DFT results

With hybrid DFT (HSE06), we obtain for BaLa2CrN4 [Cmcm] a calculated band gap of 0.3 eV. With DFT (r2SCAN), we obtain for CaSc2Au3 [P4/mmm] a calculated band gap of 0.0 eV. Calculations on Sr5P8 [C2/m, no. 12] with GW (G0W0 from r2SCAN) yield a calculated band gap of 2.1 eV. With hybrid DFT (HSE06), we obtain for NaCuRhF6 [P42nm] a calculated band gap of 3.2 eV. With hybrid DFT (HSE06), we obtain for KNd(SO4)2·H2O [P2_1/c, no. 14] (remark: 4f levels left out) a calculated band gap of 7.5 eV. With hybrid DFT (HSE06), we obtain for Mn3O4(OH)2 [C2/m] a calculated band gap of 2.6 eV. Calculations on NaPtUS3 [Cmcm] with hybrid DFT (HSE06) yield a calculated band gap of 1.1 eV. Calculations on dicalcium manganate (Ca2MnO4) [Cmce, no. 64] with hybrid DFT (HSE06) yield a calculated band gap of 2.7 eV. With hybrid DFT (HSE06), we obtain for Cs3GaP2 [P21/c] a calculated band gap of 1.8 eV. With hybrid DFT (HSE06), we obtain for Ni2CoTe2 [Ibam, no. 72] a calculated band gap of 0.0 eV. With hybrid DFT (HSE06), we obtain for CuCrSe4 [P2_1/c, no. 14] a calculated band gap of 0.0 eV. With DFT (r2SCAN), we obtain for Sr7H12At2 [P-6, no. 174] a calculated band gap of 3.6 eV. With hybrid DFT (HSE06), we obtain for Ce2UN4 [Pbam, no. 55] a calculated band gap of 0.7 eV. With DFT (r2SCAN), we obtain for HfNiGe2 [P4/nmm, no. 129] a calculated band gap of 0.0 eV. Calculations on BaTiF5 [C2/c, no. 15] with hybrid DFT (HSE06) yield a calculated band gap of 3.6 eV. Calculations on neptunium(III) fluoride (NpF3) [P6_3/mmc, no. 194] with hybrid DFT (HSE06) yield a calculated band gap of 4.0 eV.